DFT results

rhombohedral NaIn<sub>2</sub>BiI<sub>6</sub> in R3, no. 146 | DFT-PBEsol | bulk modulus: 14 GPa
triclinic TiMo<sub>2</sub>W<sub>3</sub>PtAl in P1, no. 1 | DFT-PBEsol | bulk modulus: 257 GPa
Hf5Ru4Co in P4/mmm | PET-OMat-S (machine-learned potential) | bulk modulus: 184 GPa
monoclinic PbSiGe<sub>16</sub>C<sub>2</sub> in Pm, no. 6 | PET-MAD-S 1.6 (machine-learned potential) | bulk modulus: 69 GPa
orthorhombic CuFeCoGe<sub>2</sub> in Pmma, no. 51 | DFT-r2SCAN (remark: doubtful: the cells may be in different spin or electronic states, so their differences needn't come from the stated change) | bulk modulus: 187 GPa
trigonal Rb<sub>2</sub>NaIrBr<sub>6</sub> in P-3m1, no. 164 | PET-OMAD-S+D3(BJ) (machine-learned potential) | bulk modulus: 13 GPa
trigonal Pt<sub>2</sub>PdNi<sub>3</sub> in P3m1, no. 156 | PET-OMat-S (machine-learned potential) | bulk modulus: 204 GPa
Co5Ag2Cu in P3m1 | DFT-PBEsol | bulk modulus: 181 GPa
Ni4Pt4Cu in I4/mmm | SevenNet-l3i5 (machine-learned potential) | bulk modulus: 197 GPa
monoclinic BaAu<sub>3</sub>TlIn<sub>2</sub> in Pm, no. 6 | DFT-r2SCAN | bulk modulus: 61 GPa
monoclinic AcLaTl<sub>2</sub>TeSe<sub>3</sub> in Pm, no. 6 | DFT-HSE06 | bulk modulus: 31 GPa
Fe4PdNi7 in Cmmm | EAM (force field) | bulk modulus: 146 GPa
chalcopyrite AgAlS2 in I-42d | MACE-MPA-0 (machine-learned potential) | bulk modulus: 59 GPa
cubic CoAl<sub>12</sub> in Im-3, no. 204 | EAM (force field) | bulk modulus: 66 GPa
rhombohedral MgY<sub>2</sub>GeO<sub>6</sub> in R-3, no. 148 | SevenNet-0 (machine-learned potential) | bulk modulus: 134 GPa
Y6Zn5Al in Cmmm | PET-OMAD-S (machine-learned potential) | bulk modulus: 59 GPa
orthorhombic Zr<sub>2</sub>ZnN in Cmcm, no. 63 | DFT-r2SCAN | bulk modulus: 150 GPa
MgCdS2 in Cm | DFT-r2SCAN | bulk modulus: 61 GPa
hexagonal CaAuAs in P6<sub>3</sub>mc, no. 186 | DFT-r2SCAN (remark: doubtful) | bulk modulus: 69 GPa
ZrSn2S6 in P-31m | rVV10 | bulk modulus: 34 GPa
orthorhombic Fe<sub>2</sub>MoMn in Immm, no. 71 | PET-OMat-S (machine-learned potential) | bulk modulus: 174 GPa
tetragonal Nb<sub>2</sub>VMo<sub>5</sub> in I4/mmm, no. 139 | DFT-PBEsol | bulk modulus: 244 GPa
monoclinic Cd<sub>2</sub>Hg<sub>8</sub>S<sub>5</sub>Se<sub>5</sub> in Cm, no. 8 | DFT-PBEsol | bulk modulus: 56 GPa
CsRbMnI6 in F-43m | WC | bulk modulus: 19 GPa
Cd5ZnS2Se4 in P31m | Stillinger-Weber (force field) | bulk modulus: 58 GPa
CuAu-ordered CuInS<sub>2</sub> | PET-OMat-S+D3(BJ) (machine-learned potential) | bulk modulus: 73 GPa; vs experimental value: CuInS2 (chalcopyrite, I-42d): bulk modulus = 71.1 GPa
rhombohedral SrLaBiZrO<sub>6</sub> in R3, no. 146 | SevenNet-l3i5 (machine-learned potential) | bulk modulus: 79 GPa
hexagonal TiPdAl in P6<sub>3</sub>/mmc, no. 194 | MACE-MPA-0 (machine-learned potential) | bulk modulus: 129 GPa
tetragonal ZrMoCr<sub>2</sub>C<sub>2</sub> in P4mm, no. 99 | PET-OMat-S (machine-learned potential) | bulk modulus: 226 GPa
Pd2Ag2Al in I4/mmm | DFT-PBEsol | bulk modulus: 148 GPa
orthorhombic BaPt<sub>3</sub>As in Cmcm, no. 63 | DFT-PBEsol | bulk modulus: 135 GPa
cubic Ni<sub>4</sub>CuSe<sub>8</sub> in F-43m, no. 216 | DFT-PBEsol | bulk modulus: 65 GPa